According to r2SCAN, a Pd-for-Al substitution in α-aluminum(III) oxide (in its lowest form at each charge) (remark: the supercell may bias an open shell's anisotropy; not checked against measurements) has a slope of the defect formation energy versus biaxial strain in the (001) plane (tensile positive) for charge state 0 of -199 meV/%, a strain sensitivity of the defect formation energy under [100] uniaxial tensile stress, signed minimum over orientations (q = 0) of -99 meV/% and a strain derivative of the defect formation energy for uniaxial stress along [100] (tensile strain positive), charge state 0, maximum over defect orientations of -44 meV/%.
According to HSE06, a Rh-for-Ga substitution in InGaZnO4 (indium gallium zinc oxide) in P2/m (with its cations ordered, in its lowest form at each charge) (remark: the supercell may bias an open shell's anisotropy; not checked against measurements) has a slope of the defect formation energy versus biaxial strain in the (001) plane (tensile positive) for charge state 0 of -86 meV/% and a formation energy change per unit tensile strain under [100] uniaxial stress, defect charge 0 of -22 meV/%.